DFT results

trigonal SnGe6As in P-3m1 was studied in DFT (r2SCAN), where its shear modulus μ equals 40 GPa and its E equals 97 GPa.
rhombohedral La3AsSe3 in R3c was studied in DFT (r2SCAN), where its formation energy from the elements equals -2.21 eV per atom.